Simulation summary

When the (11-20) surface of 1T-PdSe2 (3.8 Å film) is calculated with HSE06 (remark: doubtful: it includes the strain energy of another functional's geometry), the surface energy is 0.26 J/m2.
When the (001) surface of CuHf2Si4 (Cmcm) (3.6 Å film) is calculated with PBEsol, the surface energy is 1.93 J/m2.
We ran HSE06 on the (11-20) surface of CaSb (R3m) (4.8 Å film) (remark: doubtful: it includes the strain energy of another functional's geometry) and found that its surface energy is 0.63 J/m2.
When the (110) surface of ordered Ga0.2Al0.8N (I4/m) (4.6 Å film) is calculated with PBEsol, the surface energy is 2.62 J/m2.
When the (100) surface of Al6P5Sb (C2) (11.8 Å film) is calculated with PBEsol+D3(BJ) (remark: doubtful: it includes the strain energy of another functional's geometry), the surface energy is 1.22 J/m2.
We ran HSEsol on the (100) surface of Ni2HfB2 (I4/mmm) (10.2 Å film) (remark: doubtful: it includes the strain energy of another functional's geometry) and found that its surface energy is 3.49 J/m2.
We ran r2SCAN on the (0001) surface of Pt2Te (P63/mmc) (4.3 Å film) and found that its surface energy is 2.08 J/m2.
We ran HSE06 on the (010) surface of Sn3CuNi3 (Cm) (8.1 Å film) (remark: doubtful: it includes the strain energy of another functional's geometry) and found that its surface energy is 1.13 J/m2.
We ran PET-OMAD-S (machine-learned potential) on the (10-10) surface of Ag2LaMg (P6_3/mmc) (12.5 Å film) and found that its surface energy is 1.05 J/m2.
We ran PET-OMAD-S (machine-learned potential) on the (010) surface of InSc2N3 (Pmmn) (9.1 Å film) and found that its surface energy is 1.09 J/m2.
When the (101) surface of Ti2La3N6 (I4/mmm) (11.6 Å film) is calculated with r2SCAN+SOC (remark: doubtful: it includes the strain energy of another functional's geometry), the surface energy is 1.27 J/m2.
We ran WC on the (001) surface of MgCa4 (P-42_1c) (7.7 Å film) (remark: doubtful: it includes the strain energy of another functional's geometry) and found that its surface energy is 0.77 J/m2.
We ran HSE06 on the (100) surface of CrGdO3 (Pnma) (11.0 Å film) (remark: not the ground state; doubtful: it includes the strain energy of another functional's geometry) and found that its surface energy is 1.57 J/m2.
We ran TM on the (001) surface of NbGaO4 (P2/c) (7.4 Å film) (remark: doubtful: it includes the strain energy of another functional's geometry) and found that its surface energy is 1.53 J/m2.
When the (110) surface of MgHgTe2 (I-42d) (11.4 Å film) is calculated with PET-OMAD-S (machine-learned potential), the surface energy is 0.24 J/m2.
When the (110) surface of Pt5Ru3 (P4/mmm) (9.6 Å film) is calculated with r2SCAN, the surface energy is 2.46 J/m2.